Simulation summary

We ran r2SCAN meta-GGA on a Ga atom (bonded to 4 O; 2.16 Å from the defect) at an O vacancy (charge +2; the missing O was bonded to 1 In, 1 Ga and 1 Zn; nearest metals Ga at 2.2 Å, In at 2.3 Å, Zn at 2.3 Å, Zn at 2.7 Å and Zn at 3.2 Å) in melt-quenched amorphous InGaZnO4 (quench rate 3 K/ps) (remark: such values missed their lab check; a learned potential made the glass) and found that its quadrupole coupling C_Q of ⁷¹Ga is 30.0 MHz and its field-gradient asymmetry η is 0.51.
When Ru(cod)(CO)3 adsorbed on Ru(0001) (cod: 1,5-cyclooctadiene) is calculated with r2SCAN+rVV10//rev-vdW-DF2 (remark: the same calculation in rev-vdW-DF2 missed its lab check on binding energies; a ligand is bound by another atom than usual), the harmonic free energy of adsorption at 10 Pa (200 °C) is -3.20 eV, the harmonic free energy of adsorption at 10 Pa (300 °C) is -2.86 eV and the harmonic free energy of adsorption at 10 Pa (400 °C) is -2.52 eV.
We ran PBEsol on HSE06 geometries on a vacancy of Si in 4H-SiC (space group P63mc) (4H polytype, charge -1, spin 3/2, on the hexagonal site of Si, about C3v symmetry, nucleus: Si with 4 C at 1.83 to 1.91 Å, 1.83 Å from the atom with the most spin, mean of 9 alike) (remark: the isotropic part lacks core polarization) and found that its isotropic ²⁹Si hyperfine coupling a is 6.65 MHz and its axial ²⁹Si hyperfine coupling b (A∥ = a + 2b) is -0.23 MHz.
We ran DFT (PBEsol) on the Σ5 (210)[001] symmetric tilt grain boundary in θ-CuAl2 (remark: not checked against measurements) and found that its work of separation is 2.35 J/m².
We ran PBE0-D3(BJ) on the gas-phase reaction GaH3 → GaH + H2 (remark: not checked against measurements) and found that its reaction enthalpy at 298 K is 77.3 kJ/mol and its reaction entropy at 298 K and 1 bar is 112 J/(mol K).
We ran r2SCAN+rVV10 on the reaction O-H* + SiMe3(NMe2) → O-SiMe3* + HNMe2 (first ligand exchange) on α-cristobalite SiO2(101) with 2.4 OSiMe3 and 2.4 OH per nm² (periodic surface cell, 1.63 nm²) and found that its Bader charge of the reacting O atom at the transition state is -1.60 e, its Bader charge of the reacting H atom at the transition state is 0.49 e, its Bader charge of the reacting Si atom at the transition state is 2.96 e and its Bader charge of the reacting N atom at the transition state is -1.34 e.
We ran DFT (PBEsol) on Al_3 cluster on the clean m-HfO2(-111) surface (most favorable adsorption geometry found, cluster unreacted with the surface) (remark: the same calculation in r2SCAN+rVV10 missed its lab check) and found that its energy per atom relative to the bulk metal is 1.07 eV and its binding energy per atom against free atoms (positive if bound) is 2.74 eV.
We ran r2SCAN meta-GGA on HfNi2Si2 (hafnium nickel silicide) (space group I4/mmm) (remark: not checked against measurements) and found that its share of the projected density of states at the Fermi level (Ni s orbitals) is 1 %, its share of the projected density of states at the Fermi level (Ni p orbitals) is 3 % and its share of the projected density of states at the Fermi level (Ni d orbitals) is 48 %.
We ran HSE06 (partly with r2SCAN force constants) + T-matrix and Boltzmann transport on the point defect N(O) in monoclinic Ga2O3 (3-coordinated O site shared by two Ga tetrahedra, net charge -1, phonon–carrier scattering omitted, N_defect = 1×10^20 cm^-3) (remark: the same calculation in r2SCAN missed its lab check on dopants that give free carriers) and found that its mean phonon-defect scattering rate from the mass change alone (1.5 THz) is 0.00029 ns⁻¹, its mean phonon-defect scattering rate from the mass change alone (2 THz) is 0.0010 ns⁻¹, its mean phonon-defect scattering rate from the mass change alone (3 THz) is 0.0042 ns⁻¹, its mean phonon-defect scattering rate from the mass change alone (4 THz) is 0.015 ns⁻¹ and its mean phonon-defect scattering rate from the mass change alone (6 THz) is 0.34 ns⁻¹.
When the decomposition of adsorbed AlCp(N(CH3)2)2 to adsorbed AlCp(N(CH3)2) and adsorbed N(CH3)2 on the Al/Ir-terminated (110) surface of IrAl is calculated with harmonic transition-state theory on optB88-vdW//rev-vdW-DF2 (remark: the same calculation in rev-vdW-DF2 missed its lab check on barriers), the log10 of the forward rate constant in s⁻¹ (200 °C) is 1.5, the log10 of the forward rate constant in s⁻¹ (300 °C) is 3.6, the log10 of the forward rate constant in s⁻¹ (400 °C) is 5.1, the log10 of the backward rate constant in s⁻¹ (300 °C, per site at unit coverages) is 3.7 and the log10 of the reaction probability per collision from the gas (300 °C) is 0.0.
When the gas-phase ligand-exchange reaction In(CH3)3 + SiCl4 → In(CH3)2Cl + SiCl3CH3 is calculated with r2SCAN-D4//ωB97X-D3(BJ) (remark: not checked against measurements), the activation enthalpy at 298 K (from separated reactants, singlet path) is 89.0 kJ/mol.
When Nd-doped wurtzite AlN with Nd on 16.7% of cation sites (zero external stress, single Al40Nd8N48 SQS cell, concerted ferroelectric switching via layered hexagonal geometry) is calculated with r2SCAN+rVV10, the mean travel of the anions relative to the cations is 1.200 Å and the effective charge of an anion over its travel is -2.97 e.
When a single gas-phase pair of neutral P and Cl atoms (most stable electronic state found, E = 0 for the dissociated atoms) is calculated with scalar-relativistic CCSD(T) (remark: not checked against measurements), the interaction energy (0.15 Å apart) is 9228.5 eV, the interaction energy (0.2 Å apart) is 5323.9 eV, the interaction energy (0.25 Å apart) is 3347.4 eV, the interaction energy (0.3 Å apart) is 2273.2 eV, the interaction energy (0.35 Å apart) is 1653.1 eV and the interaction energy (0.4 Å apart) is 1203.4 eV.
When the reaction Hf(NO3)4 → Hf(NO3)3* + NO3* (with one of the surface's OH pulled off it and onto the Hf) on amorphous Ta2O5 with 4.7 OH per 100 Å² of surface (simulation cell cross-section 1.27 nm²) is calculated with r2SCAN+rVV10 (remark: one patch of a glass that a learned potential made; the slab has a lower form), the Bader charge of the reacting Ta atom at the transition state is 3.04 e and the Bader charge of the reacting Hf atom at the transition state is 2.69 e.
We ran r2SCAN on HSE06 geometries on a nearest-neighbor Sb(Si)–V(Si) pair in c-Si (charge 0, spin 1/2, about Cs symmetry, nucleus: Si with 4 Si at 2.36 Å, 5.92 Å from the atom with the most spin) (remark: the ground state is unsure) and found that its net spin on the atom (in its Voronoi cell) is 0.016 electrons.
We ran transition-state theory on HSE06-D3(BJ)//r2SCAN+rVV10 on MoCl5 adsorbed on a full inhibitor layer of 1,2-ethanedithiol (bound by ethanedithiol + NH2* → C2H5S2* + NH3; 3.4 per nm²), less one molecule per cell, on amorphous Si3N4 with 4.3 NH2 and 4.3 NH per nm² (1.16 nm² cell, gas at 10 Pa) (remark: not checked against measurements; one patch of a glass that a learned potential made; the reference layer relaxed to a lower form; the slab has a lower form; with estimated vibrations) and found that its log10 of the equilibrium fractional coverage by the intact molecule, ignoring reactions (400 °C) is -3.3.
When reacted Br2 (split into 2 × Br (on Ir)) on 0.25 ML O(fcc)/Ir(111)-(2×2) (surface coverage 0.98 nm⁻²) is calculated with r2SCAN on r2SCAN+rVV10 geometries (remark: other products may be lower), the work function with the adsorbate is 6.09 eV.
We ran r2SCAN-D4//ωB97X-D3(BJ) on the gas-phase dissociative ionization e⁻ + IrH(CO)4 → IrH(CO)3 + CO⁺ + 2 e⁻ (remark: not checked against measurements) and found that its thermochemical threshold energy at 0 K is 15.25 eV.
When Cl at the Σ11 (113)[1-10] STGB of Cu (fcc) (Cu-site substitution, solute areal density 4.72 nm⁻²) is calculated with r2SCAN + Landauer transport (remark: this method missed its lab check on pure metals' clean boundaries; may not be converged), the specific resistance added to the clean boundary's is 0.81 fΩ m², the specific resistance is 0.875 fΩ m², the mean electron reflection probability is 49.8 % and the Landauer conductance per area is 0.5694 ×10¹⁵ S/m².
We ran r2SCAN+rVV10 on r2SCAN geometries on one impact of a neutral 25 eV He atom on clean (100)-oriented tungsten surface (incident along the normal, on a line that passes 0.81 Å from W at the top and 1.67 Å from W 1.5 Å below the top, slab at 0 K, at the moment of the greatest force on the projectile) (remark: not checked against measurements; one trajectory, not a mean) and found that its potential energy (relative to the slab at rest and the projectile far away) is 21.59 eV.
When HfO2 in the polar orthorhombic Pca2_1 structure with La replacing 6.25% and Sc replacing 6.25% of the cations, charge-balanced by vacancies on 3.12% of the O sites (zero external stress, one Hf28La2Sc2O62 SQS supercell, one domain, index 1 for the long axis and 3 for the polar axis, pointing along P relative to fluorite) is calculated with HSE06 hybrid DFT (remark: not checked against measurements), the elastic constant C11 is 324 GPa, the elastic constant C22 is 367 GPa, the elastic constant C33 is 372 GPa, the elastic constant C23 is 117 GPa, the elastic constant C13 is 92 GPa and the elastic constant C12 is 123 GPa.
When the point defect S(O) in α-Al2O3 (total magnetic moment 0 μB for q = +2 and 1 μB for q = +1) is calculated with HISS (remark: one charge is never the lowest (negative U); a lower electronic state was found; such values missed their lab check), the vertical emission energy if radiative (electron capture at charge +2) is 3.25 eV and the vertical photoionization energy (hole release from charge +2) is 6.20 eV.
When polar orthorhombic (Pca21) ZrO2 with Al on 3.12% of the cation sites, Sc on 3.12% of the cation sites and compensating vacancies on 1.56% of the O sites (stress-free, one quasi-random Zr30AlScO63 cell, single domain, axis 1 the long one and 3 along the polarization as counted from fluorite) is calculated with r2SCAN meta-GGA (remark: not checked against measurements), the elastic constant C44 is 70 GPa, the elastic constant C55 is 64 GPa and the elastic constant C66 is 101 GPa.
We ran r2SCAN+rVV10 on rev-vdW-DF2 geometries on an ordered monolayer of the alkyne C10H18 (R-C≡CH → RCC* + ½ H2, R = octyl) on bare Mo(110) (3.58 molecules per nm², 1 per cell) (remark: this kind of calculation missed its lab check; such changes were mostly too negative) and found that its change in work function on coating is -0.93 eV.